Computed values

DFT (r2SCAN) run on Cu6GaO8 in I4/mmm, Au substituting for Cu, 1 in 12 finished: substitutional energy = 1.56 eV
DFT (PBEsol) run on Co₂Si₃ in P-3m1 finished: N(E) within ~0.2 eV of EF = 0.307 states/eV per atom